{"compound": "Si(100)-(2×1) passivated with one Cl per dimer atom (two per dimer)", "system": "etch step (*Ge)2(*GeCl)SiCl + HCl(g) → (*Ge)2SiCl2 + *GeHCl (HCl breaking the Si-Ge dimer bond; Ge in place of three of the site's Si neighbours), 1.18 nm² cell", "method": "transition-state theory on ωB97M-V//r2SCAN+rVV10", "remark": "r2SCAN+rVV10 missed its lab check on barriers", "log10 of the pseudo-first-order rate constant in s⁻¹ per free site, from the gas at 1 Torr and 25 °C": -27.2, "log10 of the pseudo-first-order rate constant in s⁻¹ per free site, from the gas at 1 Torr and 250 °C": -14.4, "log10 of the pseudo-first-order rate constant in s⁻¹ per free site, from the gas at 1 Torr and 600 °C": -7.5, "log10 of the kinetic constant in s⁻¹ for the adsorbed molecule passing over the barrier at 25 °C": -20.7, "log10 of the kinetic constant in s⁻¹ for the adsorbed molecule passing over the barrier at 250 °C": -7.0}
{"compound": "H-covered Si(001)-2×1", "system": "reaction BCl3(g) + H* → BCl2* + HCl(g) (exchange with a surface group; the two bonds swap partners) at a surface Ge atom next to Ge, 2.36 nm² cell", "method": "transition-state theory on HSE06-D3(BJ)//r2SCAN+rVV10", "remark": "not checked against measurements", "lg(r/s⁻¹) per free surface site, gas → TS, 1 Torr, 400 °C": -5.7, "lg(r/s⁻¹) per free surface site, gas → TS, 1 Torr, 600 °C": -3.8, "lg(r/s⁻¹) per free surface site, gas → TS, 1 Torr, 800 °C": -2.5, "lg(r/s⁻¹) per free surface site, gas → TS, 1 Torr, 1000 °C": -1.6, "log10[k(400 °C)/s⁻¹], starting from the adsorbed state": 2.4, "log10[k(600 °C)/s⁻¹], starting from the adsorbed state": 4.7}